Simulation summary

HSE06 gives trigonal Cr2MoN4Nb (11-20) [P3m1, trigonal] (4.2 Å thick) (remark: doubtful: it includes the strain energy of another functional's geometry) a γ_surf of 2.68 J/m².